At the ωB97M-V//ωB97X-D3(BJ) level, the gas-phase dissociation Pd(PMe3) → Pd + PMe3 (remark: not checked against measurements; unsure, as CCSD(T) disagrees) shows a bond dissociation energy at 0 K of 1.73 eV.
According to ωB97M-V//ωB97X-D3(BJ), the dissociation of FeCl(CO)2 into Fe(CO)2 and Cl in the gas phase (remark: not checked against measurements; the double hybrid and the other functionals disagree; a ground state's spin is unsure) has a bond dissociation energy at 0 K of 4.28 eV.
According to ωB97M-V//ωB97X-D3(BJ), the gas-phase dissociation BMe2(NEtMe) → BMe(NEtMe) + CH3 (remark: not checked against measurements) has a bond dissociation energy at 0 K of 4.42 eV.
According to PBE0-D3(BJ)//ωB97X-D3(BJ), the gas-phase dissociation BF3(PMe3) → BF3 + PMe3 (remark: not checked against measurements) has a bond dissociation energy at 0 K of 0.78 eV.
According to r²SCAN-D4//ωB97X-D3(BJ), the gas-phase dissociation Ge(OH)(Me-amd) → Ge(OH) + Me-amd (Me-amd: N,N'-dimethylacetamidinato) (remark: not checked against measurements) has a bond dissociation energy at 0 K of 3.52 eV.
According to CCSD(T)//ωB97X-D3(BJ), the dissociation of ZrH2 into ZrH and H in the gas phase (remark: not checked against measurements; a ground state's spin is unsure) has a bond dissociation energy at 0 K of 3.07 eV.
At the B2GP-PLYP-D3(BJ)//ωB97X-D3(BJ) level, the gas-phase dissociation GeH3(NHMe) → GeH3 + NHMe (remark: not checked against measurements) shows a bond dissociation energy at 0 K of 3.29 eV.
At the ωB97M-V//ωB97X-D3(BJ) level, the dissociation of HfCl3(OAc) into HfCl2(OAc) and Cl in the gas phase (remark: not checked against measurements) shows a bond dissociation energy at 0 K of 5.21 eV.
At the CCSD(T)//ωB97X-D3(BJ) level, the gas-phase dissociation iPrCp → C8H10 (SMILES CC(C)C1=CC=C[C]1) + H (parent molecule: isopropylcyclopentadienyl radical) (remark: not checked against measurements) shows a bond dissociation energy at 0 K of 4.84 eV.
According to r²SCAN-D4//ωB97X-D3(BJ), the gas-phase dissociation BCl(OH)2 → B(OH)2 + Cl (remark: not checked against measurements) has a bond dissociation energy at 0 K of 5.10 eV.
According to CCSD(T)//ωB97X-D3(BJ), the dissociation of InF(NH2) into In(NH2) and F in the gas phase (remark: not checked against measurements) has a bond dissociation energy at 0 K of 3.09 eV.
According to ωB97M-V//ωB97X-D3(BJ), the gas-phase dissociation EtNH2 → C2H5 + NH2 (parent molecule: ethylamine) (remark: not checked against measurements) has a bond dissociation energy at 0 K of 3.59 eV.
At the PBE0-D3(BJ)//ωB97X-D3(BJ) level, the gas-phase dissociation SiMe3F → SiMe3 + F (remark: not checked against measurements) shows a bond dissociation energy at 0 K of 6.61 eV.
According to B2GP-PLYP-D3(BJ)//ωB97X-D3(BJ), the gas-phase dissociation Cu(acac)(OH2) → Cu(OH2) + acac (acac: acetylacetonato) (remark: not checked against measurements) has a bond dissociation energy at 0 K of 4.05 eV.
According to PBE0-D3(BJ)//ωB97X-D3(BJ), the gas-phase dissociation HNMe2 → NMe2 + H (parent molecule: dimethylamine) (remark: not checked against measurements) has a bond dissociation energy at 0 K of 3.78 eV.
According to B2GP-PLYP-D3(BJ)//ωB97X-D3(BJ), the gas-phase dissociation Ti(NH2)(NMe2) → Ti(NMe2) + NH2 (remark: not checked against measurements; a structure keeps a stray imaginary mode; a ground state's spin is unsure) has a bond dissociation energy at 0 K of 4.10 eV.
According to B2GP-PLYP-D3(BJ)//ωB97X-D3(BJ), the gas-phase dissociation HfMeF3 → HfMeF2 + F (remark: not checked against measurements) has a bond dissociation energy at 0 K of 7.12 eV.
At the PBE0-D3(BJ)//ωB97X-D3(BJ) level, the dissociation of IrO2F into IrO2 and F in the gas phase (remark: not checked against measurements) shows a bond dissociation energy at 0 K of 4.01 eV.
According to ωB97M-V//ωB97X-D3(BJ), the dissociation of CHClBrI into CClBrI and H in the gas phase (remark: not checked against measurements) has a bond dissociation energy at 0 K of 3.93 eV.
At the PBE0-D3(BJ)//ωB97X-D3(BJ) level, the gas-phase dissociation SnMe(NMe2) → SnMe + NMe2 (remark: not checked against measurements) shows a bond dissociation energy at 0 K of 2.61 eV.
At the ωB97M-V//ωB97X-D3(BJ) level, the dissociation of gaseous Sc(OH) into Sc and OH (remark: not checked against measurements; spin-contaminated) shows a bond dissociation energy at 0 K of 4.83 eV.
At the r²SCAN-D4//ωB97X-D3(BJ) level, the gas-phase dissociation TiF(NMe2) → Ti(NMe2) + F (remark: not checked against measurements; a ground state's spin is unsure) shows a bond dissociation energy at 0 K of 6.58 eV.
According to B2GP-PLYP-D3(BJ)//ωB97X-D3(BJ), the gas-phase dissociation AlCl2(OtBu) → AlCl2 + OtBu (remark: not checked against measurements) has a bond dissociation energy at 0 K of 4.99 eV.
At the B2GP-PLYP-D3(BJ)//ωB97X-D3(BJ) level, the reaction YF(g) → Y(g) + F(g) (remark: not checked against measurements; an atom's spin-orbit lowering may be too small) shows a bond dissociation energy at 0 K of 6.92 eV.